Calculated properties

According to rev-vdW-DF2, HfZrSe2Te2 (space group P-3m1) (+1% biaxial strain in the (0001) plane, other dimensions held) has a density of states N(E) averaged over approximately EF ± 0.4 eV of 0.262 states/eV per atom, an energy difference ΔE with respect to the unstrained lattice of 1.813 meV/atom and a mean in-plane stress (negative in compression) of 1.038 GPa.
According to vdW-DF2, Sc4Co2PdZn (space group R-3m) (spins ferromagnetic) has a density of states N(E) averaged over approximately EF ± 0.4 eV of 0.698 states/eV per atom, a spin polarisation in the vicinity of the Fermi level of 0.86 % and a maximum site-projected spin moment of 0.303 μ_B.
According to PBEsol+SOC, NbSi₂C₃ (space group P3m1, trigonal) (at p = 6 GPa) has a density of states N(E) averaged over approximately EF ± 0.4 eV of 0.234 states/eV per atom.
According to DFT (r2SCAN), MgHfPtZn (space group P4₂/mmc, tetragonal) has a density of states N(E) averaged over approximately EF ± 0.4 eV of 0.400 states/eV per atom.
At the DFT-PBEsol level, ordered Ba₂.₅Sr₀.₅LaIn₄ (space group I4/mmm, tetragonal) shows a density of states N(E) averaged over approximately EF ± 0.4 eV of 0.733 states/eV per atom.
According to AM05, NiPt₃Si₈ (space group Pm3̄m, cubic) ((110) plane strained biaxially by -1.2%) has a density of states N(E) averaged over approximately EF ± 0.4 eV of 0.310 states/eV per atom and a mean in-plane stress (negative in compression) of -1.462 GPa.
At the DFT (LDA) level, RhNiSi3Ge (space group Pm) (remark: doubtful: the average over energy may be far from the value at the Fermi level itself, and can even change the other way) shows a density of states N(E) averaged over approximately EF ± 0.4 eV of 0.263 states/eV per atom.
At the WC level, La₄AgO₇ (space group C2/m, monoclinic) shows a density of states N(E) averaged over approximately EF ± 0.4 eV of 0.060 states/eV per atom.
According to DFT (r2SCAN), Pd₇Ni (space group Fm3̄m, cubic) (treated as non-magnetic) has a density of states N(E) averaged over approximately EF ± 0.4 eV of 1.866 states/eV per atom and an energy with respect to the ferromagnetically initialized state of 183.3 meV per Ni atom.
At the PBEsol+SOC level, YMn2C2 (space group I4/mmm) (spins alternating (100) planes) shows a density of states N(E) averaged over approximately EF ± 0.4 eV of 0.870 states/eV per atom, a maximum site-projected spin moment of 0.000 μ_B and a ΔE vs. FM start of 11.83 meV per Mn atom.
According to AM05, cobalt(III) oxide (space group Ia3̄, cubic) (fixed Mn₂O₃ cell) has a density of states N(E) averaged over approximately EF ± 0.4 eV of 1.060 states/eV per atom, a spin polarisation in the vicinity of the Fermi level of -49.47 % and a maximum site-projected spin moment of 1.680 μ_B.
According to DFT (r2SCAN), HfZr5C6 (space group C2/m) (+0.75% biaxial strain in the (100) plane) has a density of states N(E) averaged over approximately EF ± 0.4 eV of 0.140 states/eV per atom, an energy difference ΔE with respect to the unstrained lattice of 2.287 meV/atom and a mean in-plane stress (negative in compression) of 3.795 GPa.
At the vdW-DF3-opt1 level, WCoGe (space group Pnma, orthorhombic) shows a density of states N(E) averaged over approximately EF ± 0.4 eV of 0.713 states/eV per atom.
According to DFT-PBEsol, NbCr₅Mo₆ (space group Immm, orthorhombic) has a density of states N(E) averaged over approximately EF ± 0.4 eV of 0.669 states/eV per atom.
At the DFT-PBEsol level, ZrCuSn (space group Pnma) shows a density of states N(E) averaged over approximately EF ± 0.4 eV of 0.449 states/eV per atom.
According to BEEF-vdW, Fe₄Ge (space group I4/m, tetragonal) (parallel spins) has a density of states N(E) averaged over approximately EF ± 0.4 eV of 0.775 states/eV per atom, a spin polarisation in the vicinity of the Fermi level of -4.78 % and a maximum site-projected spin moment of 2.142 μ_B.
At the SOGGA level, Ni₇PtSn₈ (space group P3̄m1, trigonal) (-0.75% uniaxial strain parallel to [11̄00]) shows a density of states N(E) averaged over approximately EF ± 0.4 eV of 0.467 states/eV per atom.
According to r²SCAN+SOC, Y₅Ti₃N₈ (space group R3̄m, rhombohedral) (fixed Y₅Zr₃N₈ cell) has a density of states N(E) averaged over approximately EF ± 0.4 eV of 0.323 states/eV per atom.
According to DFT-PBEsol, ordered Ba₀.₂₅Sr₀.₂₅Ca₀.₅ZnGe (space group C2/m, monoclinic) has a density of states N(E) averaged over approximately EF ± 0.4 eV of 0.252 states/eV per atom.
At the rMGGAC level, VW3Se7Te (space group P3m1) shows a density of states N(E) averaged over approximately EF ± 0.4 eV of 0.091 states/eV per atom, a spin polarisation in the vicinity of the Fermi level of -34.30 % and a maximum site-projected spin moment of 1.078 μ_B.
According to DFT-PBEsol, YHf3N4 (space group P63/mmc) has a density of states N(E) averaged over approximately EF ± 0.4 eV of 0.279 states/eV per atom, an arithmetic mean of the Voigt and Reuss shear moduli of 162.4 GPa, a VRH-averaged elastic modulus E of 399.7 GPa, a single-crystal elastic constant C11 of 452.5 GPa, a single-crystal elastic constant C12 of 136.6 GPa and a single-crystal elastic constant C13 of 150.0 GPa.
At the PBEsol+SOC level, Y₅Zn₃ (space group P6₃/mcm, hexagonal) shows a density of states N(E) averaged over approximately EF ± 0.4 eV of 1.437 states/eV per atom.
At the SCAN+rVV10 level, Ti₁₂Cu₃Ni (space group I4/mmm, tetragonal) (+2% uniaxial strain parallel to [110]) shows a density of states N(E) averaged over approximately EF ± 0.4 eV of 1.054 states/eV per atom.
At the r²SCAN-L level, MnAu₅ (space group Pmmn, orthorhombic) (AFM stacking of FM (010) layers) shows a density of states N(E) averaged over approximately EF ± 0.4 eV of 0.344 states/eV per atom and a maximum site-projected spin moment of 4.180 μ_B.